When Ti2Ag2C in R-3m is calculated with PBEsol, the density of states within about 0.2 eV of the Fermi level is 0.530 states/eV per atom, the shear modulus (Hill average) is 62.77 GPa, the Young's modulus (Hill average) is 162.6 GPa, the elastic constant C11 is 236.8 GPa, the elastic constant C12 is 74.81 GPa and the elastic constant C13 is 88.31 GPa.

We ran PBEsol on FeHfNiSi2 in I-4m2, tetragonal ([001] axis strained uniaxially by -2.4%) and found that its density of states within about 0.2 eV of the Fermi level is 0.614 states/eV per atom, its energy relative to the unstrained cell is 6.050 meV/atom and its uniaxial stress, positive in tension is -5.667 GPa.

We ran r²SCAN on SbTeZn2 in Amm2, orthorhombic (with the lattice vectors of Cu2SbTe) and found that its density of states within about 0.2 eV of the Fermi level is 0.378 states/eV per atom, its mean Fermi velocity is 7.167 10⁵ m/s, its Drude plasma energy (mean over directions) is 5.577 eV and its resistivity times mean free path, ρλ (mean over directions) is 15.03 10⁻¹⁶ Ω m².

When CNTi3W in Imm2, orthorhombic is calculated with HSE06, the density of states within about 0.2 eV of the Fermi level is 0.285 states/eV per atom.

When rock-salt TiC in Fm-3m (+2% uniaxial strain along [111]) is calculated with TM, the density of states within about 0.2 eV of the Fermi level is 0.148 states/eV per atom, the energy relative to the unstrained cell is 4.847 meV/atom and the uniaxial stress, positive in tension is 8.414 GPa.

We ran WC on hcp Pb in P63/mmc (started as hcp) and found that its density of states within about 0.2 eV of the Fermi level is 0.536 states/eV per atom and its mean Fermi velocity is 11.92 10⁵ m/s.

When B2Mn2Rh in Cmmm, orthorhombic is calculated with optB88-vdW, the density of states within about 0.2 eV of the Fermi level is 0.700 states/eV per atom, the spin polarisation near the Fermi level is -12.24 % and the largest spin moment on one atom is 2.526 μB.

When RuTa3 in Immm, orthorhombic is calculated with vdW-DF-cx, the density of states within about 0.2 eV of the Fermi level is 0.556 states/eV per atom, the mean Fermi velocity is 5.071 10⁵ m/s and the energy relative to the P4/mmm structure is 26.39 meV/atom.

When FeMgPt2 in P4/mmm, tetragonal is calculated with rVV10, the density of states within about 0.2 eV of the Fermi level is 0.522 states/eV per atom, the mean Fermi velocity is 4.985 10⁵ m/s, the spin polarisation near the Fermi level is -47.00 %, the shear modulus (Hill average) is 72.01 GPa, the Young's modulus (Hill average) is 186.4 GPa and the elastic constant C11 is 259.9 GPa.

When Cu2Si in P-62m (on the lattice of Pd2Si) is calculated with HSE06, the density of states within about 0.2 eV of the Fermi level is 0.334 states/eV per atom.

We ran r²SCAN on CN4Ru4Ta in P3m1, trigonal and found that its density of states within about 0.2 eV of the Fermi level is 0.780 states/eV per atom.

We ran LDA on NiSi2V2 in Immm, orthorhombic and found that its density of states within about 0.2 eV of the Fermi level is 0.513 states/eV per atom.

We ran optPBE-vdW on Cu2HfY3 in P4/mmm, tetragonal and found that its density of states within about 0.2 eV of the Fermi level is 0.957 states/eV per atom.

When In3SbSe2 in Immm, orthorhombic (0.5 GPa) is calculated with r2SCAN+SOC, the density of states within about 0.2 eV of the Fermi level is 0.273 states/eV per atom.

We ran optB88-vdW on tantalum(IV) selenide in R-3m, rhombohedral and found that its density of states within about 0.2 eV of the Fermi level is 0.567 states/eV per atom and its mean Fermi velocity is 4.735 10⁵ m/s.

We ran LDA on cubic Laves phase Cr2Nb and found that its density of states within about 0.2 eV of the Fermi level is 1.181 states/eV per atom.

When AsGa2InN2 in Imm2, orthorhombic (ε_biax = -1.5% in the (001) plane) is calculated with HSE06, the density of states within about 0.2 eV of the Fermi level is 0.084 states/eV per atom, the energy relative to the unstrained cell is 3.252 meV/atom and the mean in-plane stress, positive in tension is -2.252 GPa.

We ran HSEsol on Ir2TiAl4 in R-3m (on the lattice of Ir2CuAl4) and found that its density of states within about 0.2 eV of the Fermi level is 0.216 states/eV per atom.

We ran AM05 on MoP2 in C2/m (-1.5% biaxial strain in the (001) plane) and found that its density of states within about 0.2 eV of the Fermi level is 0.220 states/eV per atom.

We ran r²SCAN on NiP2Y in I-4m2, tetragonal and found that its density of states within about 0.2 eV of the Fermi level is 0.307 states/eV per atom and its mean Fermi velocity is 6.245 10⁵ m/s.

When AuCd-type NbPt (+1.6% [001] uniaxial strain, lateral dimensions fixed) is calculated with LDA (VWN), the density of states within about 0.2 eV of the Fermi level is 0.885 states/eV per atom and the mean Fermi velocity is 3.922 10⁵ m/s.

We ran r2SCAN+rVV10 on HfN4NbTi2 in Pmm2, orthorhombic (with the lattice vectors of HfZr2NbN4) and found that its density of states within about 0.2 eV of the Fermi level is 0.490 states/eV per atom.

When rhombohedral elemental bismuth in R-3m, rhombohedral (+1.6% biaxial strain parallel to (11-20), zero out-of-plane strain) is calculated with HSE12, the density of states within about 0.2 eV of the Fermi level is 0.039 states/eV per atom.

When PtPdSi in F-43m is calculated with PBEsol, the density of states within about 0.2 eV of the Fermi level is 0.463 states/eV per atom, the mean Fermi velocity is 6.303 10⁵ m/s, the Drude plasma energy (mean over directions) is 6.643 eV and the resistivity times mean free path, ρλ (mean over directions) is 9.514 10⁻¹⁶ Ω m².